First-principles data

compound; space group; system; functional; result
monoclinic C8H16CuIN4S2; C2/c; -; r2SCAN+rVV10; ΔE_f -0.15 eV per atom
orthorhombic B2CrW; Amm2; -; r²SCAN; ΔE_f -0.40 eV per atom
tetragonal FeMnO7Sr3; I4mm; -; r2SCAN+U; "effective mass of conduction electrons within the a–b plane 0.81 m₀; c-axis electron effective mass 3.1 m₀"
rhombohedral Ca3GaPt8; R3m; -; r²SCAN; "real part of the relative permittivity at 633 nm 0.90; Im(ε) at 633 nm 23"
tetragonal La2OYZr; P4/mmm; -; r2SCAN+rVV10; ΔE_f -1.21 eV per atom
triclinic C10F14NNa; P-1; -; r2SCAN+rVV10; incompressibility 16 GPa
monoclinic C12H14AgN3O3S; Pc; -; r2SCAN+rVV10; "band-gap shift per unit pressure -69.7 meV/GPa; calculated band gap volume deformation potential 1.23 eV; calculated rate of change of the minimum vertical gap with the natural logarithm of volume 1.23 eV; incompressibility K 17.7 GPa"
cubic InLa4Ru; F-43m; 99Ru Mössbauer resonance; r²SCAN; "Ru isomer shift relative to Ru metal 0.15 mm/s; electric quadrupole interaction parameter eQV_zz for ruthenium 0.55 mm/s; ruthenium electric field gradient (V_zz) 7.12 ×10²¹ V/m²; (V_xx − V_yy)/V_zz at the Ru site 0.00"
Ba2SrGa2Al3; P63/mmc; -; r²SCAN; "number of electrons in occupied 5p states per Ba atom 5.9; mean energy of the filled barium 5p states measured from the Fermi level -13.42 eV; number of electrons in occupied 4s states per Ga atom 1.4; mean energy of the filled gallium 4s states measured from the Fermi level -5.46 eV; number of electrons in occupied 4p states per Ga atom 2.8; mean energy of the filled gallium 4p states measured from the Fermi level -1.58 eV"
monoclinic As8Fe3Rh; P2/m; -; HSE; calculated energy gap 0.00 eV
Na4ZnO3; Cc; -; r2SCAN + spin-orbit coupling; SOC-corrected r2SCAN band gap 1.77 eV
ZrTa2Al4; I4/mmm; -; r²SCAN; "elastic constant C11 253 GPa; elastic constant C12 104 GPa; elastic constant C13 76.5 GPa; elastic constant C33 286 GPa; elastic constant C44 96.8 GPa; elastic constant C66 139 GPa"
tetragonal CuMg4Ni3; P4/mmm; -; r²SCAN; "absorption cross section per particle volume (C_abs/V) for a small sphere immersed in water, 400 to 700 nm 19 μm²/μm³; absorption cross section per particle volume (C_abs/V) for a small sphere immersed in water, 700 to 1350 nm 5.0 μm²/μm³"
monoclinic CuPd2Sr6; C2/m; -; r2SCAN+rVV10; "free-carrier plasma frequency 2.95 eV; root-mean-square Fermi velocity 4.86 ×10⁵ m/s; product of electrical resistivity ρ and carrier mean free path λ 28.7 ×10⁻¹⁶ Ω m²; ħω_p,min 2.56 eV; maximum plasma frequency 3.52 eV; ρλ product along the best axis 21.1 ×10⁻¹⁶ Ω m²"
tetragonal CaGa2Sn; P4/mmm; -; r²SCAN; "shortest Ca–Ga bond length 3.14 angstrom; shortest Ga–Sn bond length 3.14 angstrom"
In2SiTe6; C2/c; -; r2SCAN+rVV10 shifted to the HSE06 gap; "long-wavelength refractive index 3.19; high-frequency dielectric constant 10.2; real refractive index (589 nm) 3.84; long-wavelength Δn 0.622; refractive-index anisotropy at 589 nm 1.302; direct absorption onset at α = 1 μm⁻¹ 1.41 eV"
K2TiSb2Se6; C2/m; -; r2SCAN+rVV10; "magnitude of e²qQ/h at the Ti site 6.38 MHz; highest ν_NQR(Ti) 1.36 MHz; antimony electric field gradient (V_zz) 1.92 ×10²¹ V/m²; (V_xx − V_yy)/V_zz at the Sb site 0.16; magnitude of e²qQ/h at the Sb site 25.3 MHz; highest ν_NQR(Sb) 7.54 MHz"
triclinic F6Hg3MoSe2; P-1; -; r2SCAN+U; "absolute value of the spin moment μ_S at the Mo site (SOC included) 1.09 μ_B; total spin magnetic moment with spin-orbit coupling 2.00 μB per formula unit"
monoclinic Mn3O10Se3; C2/m; -; r2SCAN+U; magnetic moment per atom 0.19 μB/atom
SrNiCuIn; R3m; -; r²SCAN; "magnitude of e²qQ/h at the Ni site 15.7 MHz; highest ν_NQR(Ni) 7.85 MHz; copper electric field gradient (V_zz) 6.56 ×10²¹ V/m²; (V_xx − V_yy)/V_zz at the Cu site 0.00; magnitude of e²qQ/h at the Cu site 34.9 MHz; highest ν_NQR(Cu) 17.5 MHz"
RhAuZn2; P4/mmm; -; r²SCAN; density of states at the Fermi level 0.32 per eV per atom
K4CoIr3S8; R-3m; -; r2SCAN shifted to the HSE06 gap; "long-wavelength refractive index 2.75; high-frequency dielectric constant 7.56; real refractive index (589 nm) 3.22; long-wavelength Δn 0.545; refractive-index anisotropy at 589 nm 0.926; direct absorption onset at α = 1 μm⁻¹ 2.05 eV"
hexagonal NbS2Sn; P63/mmc; -; r²SCAN; "width of the energy range where the principal components of Re ε differ in sign 0.66 eV; ⟨ε_2^inter⟩ (800–2500 nm) 10"
monoclinic Cl6NaNp; C2/m; -; HSE; calculated lowest direct bandgap 2.38 eV